{"compound": "InBi2SbTe6", "system": "neutral vacancy on the tellurium sublattice (next to 4 Bi, 1 In and 1 Sb) in a sheet, 20-atom supercell", "method": "DFT (PBEsol)", "remark": "doubtful", "WF [eV]": 4.6}
{"compound": "Al2CTe(11-20) slab", "space_group": "#160", "system": "5.4 Å thin film", "method": "WC", "remark": "doubtful: it includes the strain energy of another functional's geometry", "surface formation energy [J m-2]": 0.9}
{"compound": "TiSiN2O", "space_group": "#9", "method": "DFT (PBE)", "unit-cell parameter a [Å]": 9.606, "unit-cell parameter b [Å]": 5.847, "cell length c [Å]": 5.127}
{"compound": "PbFCl", "space_group": "#59", "system": "neutral native fluorine interstitial, -2% biaxial (100) strain, 24-atom supercell, elemental reference states", "method": "DFT (PBEsol)", "E_f [eV]": 0.2}
{"compound": "ordered Sc0.5In0.5N", "space_group": "#156", "method": "MACE-MPA-0+D3(BJ) (machine-learned potential)", "mean atomic volume [Å3/atom]": 15}
{"compound": "alpha-Ga2O3(0001) slab", "space_group": "#167", "system": "4.5 Å thin film", "method": "HSE06@PBE", "computed Eg [eV]": 4.0, "measured": "bulk Ga2O3 (α, corundum, R-3c): band gap 5.1 eV"}
{"compound": "Fe", "system": "(110)-oriented film, approximately 11 Å thick, with Ir on the outermost Fe sites", "method": "r2SCAN meta-GGA", "spin polarization ratio near the Fermi energy [%]": -39.10}
{"compound": "GaInAsSb", "space_group": "#6", "method": "MS2", "computed HOMO-LUMO energy gap ΔEHL [eV]": 0.000}
{"compound": "AgSc", "system": "(110)-oriented film, approximately 12 Å thick, with Mg on the outermost Sc sites", "method": "DFT (PBE)", "DOS within ~0.2 eV of EF [states/eV per atom]": 0.770}
{"compound": "InSc3Y2N6", "space_group": "#8", "method": "DFT (PBE)", "hole conductivity effective mass (directional harmonic mean) [m₀]": 0.548}
{"compound": "ordered AlSe0.5S0.5", "space_group": "#160", "system": "nanosheet, 1 monolayer", "method": "DFT (PBEsol)", "IP [eV]": 6.0}
{"compound": "Mg2CdZnO4", "space_group": "R3m", "system": "(11-20) surface, 6.2 Å film", "method": "DFT (PBE)", "average nearest-neighbor distance [Å]": 2.004, "slab thickness between the outermost nuclei [Å]": 5.055, "minimum atomic pair distance r_min [Å]": 1.906}
{"compound": "GaAlB2As4", "space_group": "#111", "method": "DFT (PBEsol)", "bulk modulus B [GPa]": 96}
{"compound": "Ge7Si5", "space_group": "P1", "system": "Sb substituting for Ge (next to 3 Ge and 1 Si), 1 in 21", "method": "DFT-LDA", "remark": "doubtful: it includes the strain energy of another functional's geometry", "substitution energy [eV]": 1.0}
{"compound": "Si2CGe", "space_group": "#115", "system": "neutral carbon-on-germanium antisite defect, 32-atom supercell", "method": "GFN1-xTB (tight binding)", "DOS within ~0.4 eV of EF [states/eV per atom]": 0.059}
{"compound": "ordered Sn0.5Si0.5O2", "space_group": "#65", "method": "MACE-MPA-0+D3(BJ) (machine-learned potential)", "Voigt–Reuss–Hill shear modulus [GPa]": 132.8, "Hill-averaged Young's modulus [GPa]": 336.0, "Poisson's ratio νH in the Hill approximation": 0.265, "speed of sound (longitudinal, polycrystalline) [km s⁻¹]": 8.460, "transverse elastic wave velocity in the polycrystal [km s⁻¹]": 4.784, "Debye characteristic temperature from elastic data [K]": 734.0}
{"compound": "BiFeV", "space_group": "#216", "method": "DFT (PBEsol)", "highest zone-center phonon frequency of the computed cell [1/cm]": 308.3}
{"compound": "IrTiSi2(010) slab", "space_group": "#26", "system": "9.3 Å thin film", "method": "LDA+SOC", "DOS within ~0.2 eV of EF [states/eV per atom]": 0.705}
{"compound": "PtZrSSe3", "space_group": "#156", "system": "neutral sulfur-on-selenium antisite defect (site 2 of 3), 24-atom cell, chemical potentials of the pure elements", "method": "rev-vdW-DF2", "E_f [eV]": -0.5}
{"compound": "MoP", "space_group": "P-6m2", "system": "(11-20) surface, 6.5 Å film", "method": "PET-OMAD-S (machine-learned potential)", "surface formation energy [J m-2]": 2.5}
{"compound": "Sn3ZrLa2K2O12", "space_group": "#107", "method": "r2SCAN+D3(BJ)-ATM", "remark": "doubtful: the cell and its end members may not have kept one structure", "mixing energy relative to KLaSn2O6 and KLaZr2O6 in the P4/mmm structure [meV atom⁻¹]": -10.12}
{"compound": "Pd4S(100) slab", "space_group": "#114", "system": "10.2 Å thin film", "method": "r2SCAN meta-GGA", "surface formation energy [J m-2]": 1.5}
{"compound": "Al2AsSb", "space_group": "P3m1", "system": "neutral As interstitial, 48-atom cell", "method": "DFT-LDA", "remark": "doubtful", "total spin magnetic moment of the cell [μB]": 0.062, "maximum spin magnetic moment on a single atom [μB]": 0.021}
{"compound": "TiNbO4", "space_group": "P-421m", "system": "(100) surface, 7.2 Å film", "method": "DFT (PBE)", "WF [eV]": 4.5}
{"compound": "Ga2NP", "space_group": "R3m", "system": "neutral Ga-on-P antisite, 28-atom cell, from the pure elements", "method": "PET-MAD-S 1.6 (machine-learned potential)", "E_f [eV]": 2.4}
{"compound": "Cr2ZrN3", "space_group": "#69", "system": "neutral carbon interstitial, 24-atom cell, chemical potentials of the pure elements", "method": "DFT (PBEsol)", "E_f [eV]": 2.7}
{"compound": "Ti2NbHf2C5(010) slab", "space_group": "#44", "system": "6.7 Å thin film", "method": "DFT (PBEsol)", "surface formation energy [J m-2]": 1.8}
{"compound": "CoVSi(100) slab", "space_group": "#62", "system": "5.9 Å thin film", "method": "PET-OMat-S (machine-learned potential)", "surface formation energy [J m-2]": 3.0}
{"compound": "TaAlO4", "space_group": "#12", "method": "HSE06@PBE", "computed Eg [eV]": 6.0}
{"compound": "ordered Ga0.5Al0.5P(11-20) slab", "space_group": "#160", "system": "7.8 Å thin film", "method": "RPBE", "electron affinity [eV]": 4.0}
{"compound": "CsCl-type RuTi", "system": "neutral nitrogen interstitial, 32-atom host supercell, Ti-rich regime", "method": "r2SCAN meta-GGA", "remark": "doubtful: it includes the strain energy of another functional's geometry", "E_f [eV]": -0.2}
{"compound": "rocksalt YP", "space_group": "#225", "system": "barium at the yttrium position, substituted fraction x = 1/16", "method": "DFT (PBE)", "remark": "doubtful: it includes the strain energy of another functional's geometry", "substitution energy [eV]": 2.8}